Computed values

Formula & Method & Remark & Reaction energy (each species adsorbed separately) [eV] \\
\hline
HCHO(a) → HCO(a) + H(a) on NiSi(111)-Ni/Si & rev-vdW-DF2 & not checked against measurements & -0.08 \\